Simulation summary

cubic PtRb$_{2}$ (Fm$\bar{3}$m, No. 225) by PET-MAD-S 1.6+D3(BJ) (machine-learned potential) => wavenumber of the lowest-lying optical phonon at the Brillouin zone centre (negative if imaginary) 75.01 cm-1, direction-averaged lattice contribution to the thermal conductivity at 300 K 1.712 W/(m K), directionally averaged lattice thermal conductivity at 300 K without isotope scattering 1.717 W/(m K)